EAM (force field) predicts that L10 FePd has a bulk modulus B of 175 GPa.